First-principles data

Calculations on ZrO2:(Zn,W) in the polar Pca2₁ phase, on 3.12% and 3.12% of cation sites respectively (zero pressure, one Zr30ZnWO64 SQS) with r²SCAN (remark: not checked against measurements) yield a mean electronic dielectric constant of 5.08.
With PBE0-D3(BJ)//ωB97X-D3(BJ), we obtain for the gas-phase dissociation GeH2(GeH3) → GeH(GeH3) + H (remark: not checked against measurements) a bond dissociation energy at 0 K of 2.49 eV.
Calculations on zincblende CuCl with rev-vdW-DF2 (remark: has imaginary modes) yield an energy of a Pa-3 polymorph relative to this structure of 0.012 eV/atom and an energy of a P63mc polymorph relative to this structure of 0.001 eV/atom.
With binary-encounter-Bethe (BEB) theory on Hartree-Fock orbitals with an ωB97M-V threshold, we obtain for gaseous HfCl2(NH2)2 (name: diamidodichlorohafnium) (remark: not checked against measurements; Hartree-Fock's electronic state may differ from DFT's) a peak electron-impact TICS of 14.9 Å² and an E(σ_max) for electron-impact ionization of 74 eV.